Computed values

compound; symmetry; case; functional; conduction-band conductivity mass m*σ based on HSE06 band energies [m0]
monoclinic Ag3GeF7; No. 8; -; a thermal average over PBEsol's bands (fitted to HSE06's); 0.590
ZnGa2GeAs4; I-42m; carriers: electrons; a thermal average over PBEsol's bands (fitted to HSE06's); 0.067
orthorhombic Zn2AlPSe2; No. 36; carriers: electrons; a thermal average over PBEsol's bands (fitted to HSE06's); 0.169
rhombohedral TlTmTe2; No. 166; carriers: electrons; a thermal average over PBEsol's bands (fitted to HSE06's); 0.603
rhombohedral TlPrTe2; No. 166; carriers: electrons; a thermal average over PBEsol's bands (fitted to HSE06's); 0.742
rhombohedral TmBiO3; No. 161; -; a thermal average over PBEsol's bands (fitted to HSE06's); 0.678
trigonal BaBi2O6; No. 162; -; a thermal average over PBEsol's bands (fitted to HSE06's); 0.483
orthorhombic titanium dioxide (TiO2); No. 59; carriers: both; a thermal average over PBEsol's bands (fitted to HSE06's, with spin-orbit coupling); 1.919
tetragonal AgCdZnAlTe4; No. 82; carriers: electrons; a thermal average over PBEsol's bands (fitted to HSE06's); 0.136
CaSnO3; R-3; carriers: electrons; a thermal average over PBEsol's bands (fitted to HSE06's); 0.395
tetragonal MgIn2SiP4; No. 121; carriers: electrons; a thermal average over PBEsol's bands (fitted to HSE06's, with spin-orbit coupling); 0.266
tetragonal Ag2InAlSe4; No. 82; carriers: electrons; a thermal average over PBEsol's bands (fitted to HSE06's); 0.153
3R-molybdenum disulfide; -; carriers: electrons; a thermal average over PBEsol's bands (fitted to HSE06's, with spin-orbit coupling); 0.639
cubic Hf3N4; I-43d; carriers: electrons; a thermal average over PBEsol's bands (fitted to HSE06's, with spin-orbit coupling); 0.420
tetragonal Al3AsP2; No. 119; carriers: electrons; a thermal average over PBEsol's bands (fitted to HSE06's); 0.339
tetragonal Na2PdH4; No. 139; carriers: electrons; a thermal average over PBEsol's bands (fitted to HSE06's, with spin-orbit coupling); 0.492
delafossite AgAlO2; R-3m; carriers: electrons; a thermal average over PBEsol's bands (fitted to HSE06's); 0.544
stishovite (SiO2); P42/mnm; carriers: electrons; a thermal average over PBEsol's bands (fitted to HSE06's); 0.447
rutile tin dioxide; No. 136; -; a thermal average over PBEsol's bands (fitted to HSE06's); 0.234
rhombohedral TlHoTe2; No. 166; -; a thermal average over PBEsol's bands (fitted to HSE06's); 0.635
tetragonal Zn2GeSiAs4; No. 82; carriers: electrons; a thermal average over PBEsol's bands (fitted to HSE06's, with spin-orbit coupling); 0.199
hexagonal tungsten diselenide (WSe2); No. 187; carriers: electrons; a thermal average over PBEsol's bands (fitted to HSE06's, with spin-orbit coupling); 0.410
trigonal Cu2InGaO4; No. 164; -; a thermal average over PBEsol's bands (fitted to HSE06's); 0.459
hexagonal WMoSe4; No. 187; carriers: electrons; a thermal average over PBEsol's bands (fitted to HSE06's, with spin-orbit coupling); 0.587
monoclinic Ag2HgSiTeS3; No. 8; -; a thermal average over PBEsol's bands (fitted to HSE06's, with spin-orbit coupling); 0.233
WMoSe2S2; P-6m2; carriers: electrons; a thermal average over PBEsol's bands (fitted to HSE06's, with spin-orbit coupling); 0.460
tetragonal MgGa2SnN4; No. 121; -; a thermal average over PBEsol's bands (fitted to HSE06's); 0.192
tetragonal HgBeTe2; No. 122; carriers: electrons; a thermal average over PBEsol's bands (fitted to HSE06's, with spin-orbit coupling); 0.279
delafossite AgScO2; -; carriers: electrons; a thermal average over PBEsol's bands (fitted to HSE06's); 0.626